Calculated properties

orthorhombic NiHfSi3 in Cmmm / DFT-r2SCAN / average interband contribution to Im(ε) in the 800–2500 nm range: 38
Ni13Al4Sb2Si2O28 in C2/m / r2SCAN+U / mean Bader effective charge Q_B of Ni: 1.34 e / mean Bader effective charge Q_B of Al: 2.57 e / mean Bader effective charge Q_B of Sb: 3.00 e / mean Bader effective charge Q_B of Si: 3.31 e / mean Bader effective charge Q_B of O: -1.44 e